Crystal  System  Theory  Remark  Height of the mobile cation above the layer's middle [Å]
CuInP2S6-type monolayer of CuInP2Se6  relaxed from a polar start, dipole pointing up  DFT-PBEsol  the same calculation in r2SCAN+rVV10 missed its lab check  1.298
CuInP2S6-structured CuInP2S6 in the monolayer limit  at +4% biaxial strain, relaxed from a polar start, dipole pointing up  DFT-PBEsol  the same calculation in r2SCAN+rVV10 missed its lab check  1.358